{"formula": "Th2Ga2Te", "sg": "R-3m", "xc": "r²SCAN+rVV10", "principal EFG component Vzz at the Th site [×10²¹ V/m²]": 1.89, "η of the EFG at Th": 0.00, "Th NQCC (absolute value) [MHz]": 142, "highest Th NQR frequency [MHz]": 42.7, "principal EFG component Vzz at the Ga site [×10²¹ V/m²]": -3.49, "η of the EFG at Ga": 0.00}